Within HSE06 ΔSCF on r2SCAN geometries, a P dopant on an Al site in 2H-aluminum nitride (charge 0, atom: N with 1 P at 1.78 Å and 3 Al at 1.91 to 1.97 Å, 1.8 Å from the defect) (remark: such values missed their lab check) is found to have a N 1s core-electron binding energy shift (ΔCEBE) relative to the pristine lattice of 0.94 eV. Within ωB97M-V//ωB97X-D3(BJ), the electron-induced heterolytic cleavage SnF2I → SnF2⁺ + I⁻ in the gas phase (remark: not checked against measurements) is found to have a thermochemical threshold at 0 K of 8.57 eV. Within transition-state theory on r2SCAN+rVV10 (no better than guessing on published processes), the initial uptake of HfCl4 after the inhibitor trimethoxy(propyl)silane (100 Pa; a layer with a one-molecule gap in each cell wherever it stays) on bare W(110) versus amorphous Si3N4 with 4.3 NH2 and 4.3 NH per nm² (precursor at 10 Pa) (remark: this method missed its lab check on sticking probabilities; first steps on ideal surfaces, not a film's selectivity; one patch of a glass that a learned potential made; the slab has a lower form; this approach missed its lab check on selectivity) is found to have a log10 of the uptake rate ratio of W(110) to Si3N4 at 150 °C of 0.0. Within PBEsol ΔSCF on r2SCAN+rVV10 geometries, a surface Ru atom (bonded to 9 Ru, and to Sn of the adsorbate; level with the adsorbate-free surface's top heavy atom; one of 2 alike) beside intact adsorbed Sn(NMe2)4 on bare Ru(0001) (coverage 0.99 per nm²) (remark: its lab check passed, but had no case like this; partly dissociated, with a bond stretched by over 18%; at best metastable, as a reacted form is lower) is found to have a Ru 3d5/2 core-level binding energy relative to EF (calibrated against one experimental peak) of 279.58 eV and a Ru 3d5/2 core-level shift with respect to the substrate line of -0.42 eV. Within a mean-field microkinetic model on optB88-vdW//rev-vdW-DF2 (worse than guessing on published processes), three-reactant thermal ALD of rhodium on the Rh(111) facet, with a Rh(CH2CHCH2)(CO)2 dose, then an O2 dose, then a NH3 dose (doses: 10 Pa for 2 s then 100 Pa for 10 s then 100 Pa for 10 s, with 5 s purges) (remark: this model missed its lab check; depends on steps whose barriers are unknown; the model has no sink for the precursor's carbon, so any that stays limits growth; no growth of Rh, with solid C favoured; that may be false, as this functional puts deposition too far uphill) is found to have a net growth per cycle (GPC) of Rh at 100 °C of 0.00 atoms/nm². Within transition-state theory on r2SCAN+rVV10, the reaction Ge2H6(g) → Ge2H5* + H* (dissociative adsorption) at the two atoms of one dimer (bare Si and bare Si) on otherwise H-saturated Si(001)(2×1) (2.36 nm² slab cell) (remark: this method missed its lab check on barriers) is found to have a log10[k(800 °C)/s⁻¹], starting from the adsorbed state of 11.3 and a log10[k(1000 °C)/s⁻¹], starting from the adsorbed state of 11.5. Within CCSD(T)//ωB97X-D3(BJ), the gas-phase dissociative ionization e⁻ + ZrCp(NH2) → ZrCp⁺ + NH2 + 2 e⁻ (remark: not checked against measurements) is found to have a thermochemical threshold at 0 K of 9.94 eV. Within GGA-PBEsol, diffusion of the Ta_Ti-V_Ti complex in C54-titanium disilicide (path: the lowest for long-range travel) (remark: a rival form or path lies close; not checked against measurements) is found to have a lowest eigenvalue of the saddle-point elastic dipole tensor relative to the orientation-averaged ground state (positive for lattice expansion) of -0.2 eV, a middle eigenvalue of ΔP = P_saddle − ⟨P_ground state⟩, with ⟨ ⟩ the average over orientations (positive for lattice expansion) of 9.4 eV and a ΔP_max, largest principal elastic dipole of the transition state after subtracting the orientation-averaged ground-state dipole (positive for dilatation of the crystal) of 16.9 eV. Within ωB97M-V//PBE0-D3(BJ), gaseous Ir(CH2CHCH2)(CO)3 is found to have a multiplicity of the lowest-energy spin state of 1. Fe in an interstitial position in wurtzite gallium(III) nitride in P63mc (charge +3, spin 5/2, about C3v symmetry, nucleus: N with 4 Ga at 1.96 to 2.02 Å, 2.53 Å from the atom with the most spin, mean of 3 alike) was studied in r2SCAN on HSE06 geometries (remark: in a test radical the isotropic part was over 25% off the all-electron value), where its isotropic part of the nitrogen-14 hyperfine tensor equals 3.44 MHz and its nitrogen-14 anisotropic hyperfine parameter (A∥ − a)/2 equals 1.09 MHz. Within rev-vdW-DF2 on r2SCAN+rVV10 geometries, one Al atom on free-standing monolayer 1H-MoS2 with a 21.8° tilt boundary of pentagons and heptagons, with Mo-Mo bonds (remark: the same calculation in r2SCAN+rVV10 missed its lab check; the top is a crossing of two electronic states) is found to have a transition-state energy relative to the isolated atom, for passage through the sheet of -3.18 eV and a transition-state energy for passing through the sheet, relative to an adatom on the pristine sheet of -1.68 eV. Within r2SCAN-D4//ωB97X-D3(BJ), the gas-phase dissociative ionization e⁻ + SnCl2(NH3) → SnCl(NH3) + Cl⁺ + 2 e⁻ (remark: not checked against measurements) is found to have a thermochemical threshold at 0 K of 17.21 eV. Within B3LYP-D4/C-PCM with 12 explicit outer waters, [Ga(HCO3)(OH)(H2O)4]+ in aqueous media (octahedral, singlet, ligand bound by 1 O, protonated at O; ligand, in any protonation state: carbonate) is found to have an average Ga–O bond distance to the ligand of 1.994 Å, a mean gallium–oxygen distance for coordinated OH⁻ of 1.915 Å, a mean Ga–O(aqua) distance of 2.038 Å, a number of hydrogen bonds donated to outer-sphere water molecules of 9 and a number of hydrogen bonds donated to the solute by outer-shell water molecules of 5. Within r2SCAN+rVV10//rev-vdW-DF2, splitting of Ti(NH3)I4* into TiI4* + NH3* on the mixed nitrogen/titanium-terminated TiN(100) surface (remark: this method puts whole depositions too far uphill; an adsorbed state has a lower form, perhaps behind a barrier) is found to have a reaction energy for separately adsorbed reactants and products of 1.90 eV. Within HSE06 on r2SCAN+rVV10 geometries, an unsupported (101) nanosheet comprising 4 cationic layers of orthorhombic Pca21-ZrO2 (c-axis polarization, per 37 Å² cell: 1 extra OH⁻ on the positive side, 1 extra H⁺ on the negative side) (remark: not checked against measurements; sensitive to the arrangement of H) is found to have a vacuum-level shift on going from the negatively to the positively polarised face of -0.18 eV and an ionization potential change ΔI compared with the bare slab (bulk valence band top to vacuum level, both faces averaged) of 0.12 eV. a free-standing (100) film of 4 cation layers cut from polar orthorhombic (Pca21) Hf0.5Zr0.5O2 (polar axis c, Hf and Zr in alternate planes, in-plane lattice relaxed, with areas as cut, bare, faces named by its polarization as cut) was studied in PBEsol on r2SCAN+rVV10 geometries (remark: not checked against measurements; the film left that phase as it relaxed, and what it became depends on the search), where its surface excess energy per unit area relative to the parent crystal, averaged over both sides equals 1.013 J m-2, its ΔE vs. bulk monoclinic (P21/c) equals 458.3 meV per cation and its vacuum-level shift on going from the negatively to the positively polarised face equals 0.01 eV.